Calculated properties

When Sc₂ZnGa₅ in No. 55 is calculated with r²SCAN, the nearest neighbours (Zn–Ga) is 2.81 Å and the nearest neighbours (Sc–Ga) is 2.84 Å.
We ran r²SCAN+rVV10 on Tl₂HgUS₄ in No. 10 and found that its distance to the next valence band is 0.18 eV.
We ran r²SCAN on Ca₁₀(PO₄)₆S in No. 147 and found that its electron density of states mass is 0.96 m_e, its effective density of conduction states at 300 K is 2.4e+19 per cm³, its distance to the next conduction band is 1.28 eV, its hole mass is 18 m_e, its hole density of states mass is 17 m_e and its effective density of valence states at 300 K is 1.7e+21 per cm³.
When C₂H₈NO₃P in No. 19 is calculated with r²SCAN+rVV10, the distance to the next valence band is 0.00 eV.
When C8H7BaNO5 in P-1 is calculated with r²SCAN+rVV10, the electrons per atom (filled shells, N 2p) is 4.1, the band centre from the valence band top (filled shells, N 2p) is -5.07 eV, the electrons per atom (filled shells, H 1s) is 0.5 and the band centre from the valence band top (filled shells, H 1s) is -6.49 eV.
When HfZrN₂I₂ in No. 25 is calculated with r²SCAN+rVV10, the energy of formation is -1.67 eV/atom.
We ran r²SCAN on Ca₆Mg₅Ag in No. 65 and found that its absorption of a small sphere in water (400 to 700 nm) is 38 μm²/μm³ and its absorption of a small sphere in water (700 to 1350 nm) is 6.9 μm²/μm³.
When K₂NaSbF₆ in No. 14 is calculated with r²SCAN, the energy above hull is 77 meV/atom, the cohesive energy is 3.84 eV/atom, the density is 3.38 g/cm³ and the formation energy with spin-orbit coupling is -2.770 eV/atom.
We ran r²SCAN on Nb₁₄WPt in No. 65 and found that its reflectance (450 nm) is 57 %, its reflectance (550 nm) is 61 %, its reflectance (633 nm) is 64 % and its reflectance (650 nm) is 65 %.
We ran r²SCAN on TiMoAl6 in P4/mmm and found that its interband ε2 (3 eV) is 24 and its interband ε2 (5 eV) is 18.
We ran r²SCAN+rVV10 on CsAgYBr₅ in No. 15 and found that its nearest neighbours (Ag–Br) is 2.68 Å, its nearest neighbours (Y–Br) is 2.77 Å and its nearest neighbours (Cs–Br) is 3.51 Å.
We ran r²SCAN on Cs₄PdGe₂O₇ in No. 2 and found that its energy above hull is 0.0 meV/atom, its cohesive energy is 4.17 eV/atom and its density is 4.73 g/cm³.
When AgIrS₂ in No. 13 is calculated with r²SCAN, the mean electron mass is 0.35 m_e.
When Ti₃MoIr in No. 63 is calculated with r²SCAN, the theoretical band gap is 0.00 eV.
We ran r²SCAN+rVV10 on CsK₂BiCl₆ in No. 15 and found that its distance to the next valence band is 0.00 eV.
We ran r²SCAN+rVV10 shifted to the HSE06 gap on BaCa₂SnBr₈ in No. 10 and found that its refractive index at 589 nm (nearly perpendicular to the ab plane) is 1.96, its refractive index at 589 nm (at 8° from a) is 1.97 and its refractive index at 589 nm (along b) is 1.98.
We ran r²SCAN on La2MgPd4As3 in P-4m2 and found that its reflectance (450 nm) is 44 %, its reflectance (550 nm) is 42 %, its reflectance (633 nm) is 46 % and its reflectance (650 nm) is 47 %.
We ran r²SCAN on Sr₁₂Cu₅In in No. 71 and found that its states at the Fermi level is 0.68 per eV per atom.
When ZrMoN2 in Pnma is calculated with r²SCAN, the colour CIELAB (L*) is 72, the colour CIELAB (a*) is -4, the colour CIELAB (b*) is 0.00 and the colour CIELAB (C*) is 4.
We ran r²SCAN on Fr₂NaSbF₆ in No. 225 and found that its mean electron mass is 3.70 m_e.
When Pa₃TeBr₇ in No. 156 is calculated with r²SCAN+rVV10, the site moments (Pa) is 1.34 μB and the site moments (Te) is -0.04 μB.
When Tl₂MnU₂Se₆ in No. 12 is calculated with r²SCAN+rVV10, the net moment is 0.82 μB/atom.
We ran r²SCAN on YPdTeO6 in P-31c and found that its mean Bader basin volume (Y) is 12.9 Å³, its mean Bader basin volume (Pd) is 12.5 Å³, its mean Bader basin volume (Te) is 8.4 Å³ and its mean Bader basin volume (O) is 13.6 Å³.
When TiV₂C in No. 63 is calculated with r²SCAN, the absorption of a small sphere in water (400 to 700 nm) is 10 μm²/μm³ and the absorption of a small sphere in water (700 to 1350 nm) is 4.3 μm²/μm³.